ordered CdSe0.8Te0.2 (I-4m2, No. 119), (100) surface plane, d_slab = 8.9 Å; TPSS; ionization potential (IP) 5.53 eV
In3P2As (P3m1, No. 156), (11-20) surface plane, d_slab = 6.4 Å; r2SCAN meta-GGA; ionization potential (IP) 5.32 eV